monoclinic HfTiSe₂Te₂ (space group P2/m) (uniaxially strained by +2% along [010]) was studied in rVV10, where its longest Hf–neighbour distance in the first coordination sphere equals 2.884 Å and its mean transverse normal strain equals -0.691 %.